## AuSi4Sb2 (space group C2/m), +1% biaxial strain in the (001) plane
DFT-r2SCAN results
DOS within ~0.2 eV of E$_{F}$: 0.315 states/eV per atom
E$_{strain}$: 2.033 meV atom⁻¹
mean in-plane stress σ$_{∥}$ (positive = tensile): 1.484 GPa

## TiPt$_{2}$S$_{2}$Se$_{4}$ (space group P-3m1, #164), -1% biaxial strain in the (0001) plane
DFT (LDA) results
DOS within ~0.2 eV of E$_{F}$: 0.251 states/eV per atom

## VRuMn$_{2}$ (space group P4/mmm, #123)
DFT-PBEsol results
remark: not the ground state
DOS within ~0.2 eV of E$_{F}$: 1.339 states/eV per atom
mean Fermi speed: 3.002 10⁵ m/s
spin polarization near E$_{F}$: -5.51 %
elastic constant C$_{11}$: 218.9 GPa
elastic constant C$_{12}$: 295.8 GPa
elastic constant C$_{13}$: 191.8 GPa

## Heusler MnCo$_{2}$Si (space group Fm-3m, #225), -1.2% biaxial strain in the (001) plane
DFT (LDA) results
DOS within ~0.2 eV of E$_{F}$: 0.419 states/eV per atom
mean Fermi speed: 4.011 10⁵ m/s
spin polarization near E$_{F}$: 36.58 %
maximum site-projected spin moment: 2.835 μ_B
E$_{strain}$: 3.417 meV atom⁻¹
mean in-plane stress σ$_{∥}$ (positive = tensile): -4.101 GPa
experimental value: unstrained MnCo2Si (L21, Fm-3m): ordered moment 3.6 μB (for Mn)

## BeCu4S5 (space group R3m)
DFT-r2SCAN results
DOS within ~0.2 eV of E$_{F}$: 0.636 states/eV per atom

## RuNi2Ga (space group P4/mmm)
DFT (LDA) results
DOS within ~0.2 eV of E$_{F}$: 1.242 states/eV per atom
mean Fermi speed: 2.542 10⁵ m/s
maximum site-projected spin moment: 0.000 μ_B

## Pt$_{5}$SnSb (space group P4/mmm, #123), at 6 GPa
DFT-r2SCAN results
DOS within ~0.2 eV of E$_{F}$: 0.390 states/eV per atom

## Hg$_{4}$SnSe$_{5}$ (space group R-3m, #166)
TASK results
remark: doubtful
DOS within ~0.2 eV of E$_{F}$: 0.238 states/eV per atom